Computed values

- monoclinic ZrO2, Mg_Zr-Cl_O complex, charge -2, spin 1/2, on the O site with 3 Zr at a mean 2.09 Å, about C1 symmetry, nucleus: Zr with 6 O at 2.12 to 2.29 Å and 1 Cl at 2.48 Å, with the most spin: r2SCAN on HSE06 geometries (remark: not checked against measurements) quadrupolar coupling constant of ⁹¹Zr -16.0 MHz